DFT results

At the r2SCAN+rVV10 level, LiAgAl2Te4 [I-4] shows an energy of formation of -0.61 eV per atom.

According to r2SCAN+rVV10, Ba8O7 [Fm-3m] has an energy of formation of -2.60 eV per atom.

According to r2SCANh, In2AlN3 [Cc] has an energy of formation of -0.57 eV per atom.

At the r2SCAN level, CsPtIrTe3 [C2/m] shows an energy of formation of -0.50 eV per atom.

At the r2SCAN+rVV10 level, ZnCoS2 [R3m] shows an energy of formation of -0.71 eV per atom.

According to r2SCAN, ScMg11 [P-62m] (NSP calculation) has an energy of formation of 0.01 eV per atom.

At the r2SCAN+rVV10 level, Ag2HgSiS4 [I-4] shows an energy of formation of -0.41 eV per atom.

According to r2SCAN, Cu8Si29Se11 [Pmm2] has an energy of formation of -0.14 eV per atom.